Calculated properties

B on C's site with added H near the interface of SiO2 on 4H-SiC(11-20), 2.2 Å into the 4H-SiC from interface 1; hybrid DFT (HSE06) (remark: one site in one model; one charge is only metastable; this method missed its lab check); E(0/-1) − E_V in terms of the 4H-SiC valence band edge: 3.14 eV